Computed values

HgBeS2 [P3m1] / revPBE / hole eff. mass (directional harmonic avg.): 0.422 m0
monoclinic SnSiO4 [P2_1/c], on the lattice of SnGeO4 / PBE0@PBE / calculated direct gap Eg,dir: 3.365 eV
orthorhombic Ge3Si5 [Cmm2] / AM05 (remark: without LO-TO splitting) / highest-frequency Γ mode without LO–TO splitting: 481 cm^-1
trigonal RhCuAl [P3m1] / DFT-PBEsol / E_f: -0.27 eV atom⁻¹
cubic PbS [F-43m] / rev-vdW-DF2 / relative energy (rocksalt phase = 0): 275.1 meV atom⁻¹
monoclinic SnCdO2 [Cm] / PBE+D3(BJ) / E_f: -1.23 eV atom⁻¹
rutile FeF2, +1% uniaxial strain along [001] / SevenNet-0 (machine-learned potential) / frequency of the lowest Γ-point optical mode (negative values denote imaginary frequencies): 81.70 cm^-1
Y2AlBN4 [Cm], at 7.5 GPa / DFT-r2SCAN / electron effective mass m*: 0.43 m0